We ran r2SCAN+rVV10 on Y8BiAs3Te4 (space group No. 166) and found that its resistivity times mean free path along worst axis is 38.4 ×10⁻¹⁶ Ω m². We ran r²SCAN on Zr3Ni12Ga (space group No. 123) and found that its resistivity times mean free path along worst axis is 62.8 ×10⁻¹⁶ Ω m² and its spin polarisation of current is 12 %. We ran r2SCAN+rVV10 on Pd2GaTe3 (space group P-3m1) and found that its resistivity times mean free path along worst axis is 32.0 ×10⁻¹⁶ Ω m². We ran r²SCAN on Y6P3TeSe2 (space group No. 12) and found that its resistivity times mean free path along worst axis is 34.5 ×10⁻¹⁶ Ω m². When NiIrGe (space group No. 62) is calculated with r²SCAN, the resistivity times mean free path along worst axis is 18.1 ×10⁻¹⁶ Ω m² and the spin polarisation of current is 19 %. When Zr5NbMn6 (space group No. 71) is calculated with r²SCAN, the resistivity times mean free path along worst axis is 21.3 ×10⁻¹⁶ Ω m² and the spin polarisation of current is 26 %. When NiPdNbTe3 (space group No. 11) is calculated with r2SCAN+rVV10, the resistivity times mean free path along worst axis is 155 ×10⁻¹⁶ Ω m². When BaMgRhSi (space group No. 129) is calculated with r²SCAN, the resistivity times mean free path along worst axis is 144 ×10⁻¹⁶ Ω m². When LaY3Pt2 (space group No. 26) is calculated with r²SCAN, the resistivity times mean free path along worst axis is 40.5 ×10⁻¹⁶ Ω m². When FeRhAu (space group No. 63) is calculated with r²SCAN, the resistivity times mean free path along worst axis is 15.7 ×10⁻¹⁶ Ω m² and the spin polarisation of current is 64 %. When La3Au7Ga4 (space group C2/m) is calculated with r²SCAN, the resistivity times mean free path along worst axis is 27.9 ×10⁻¹⁶ Ω m². We ran r²SCAN on Sc3Fe (space group Immm) and found that its resistivity times mean free path along worst axis is 48.7 ×10⁻¹⁶ Ω m².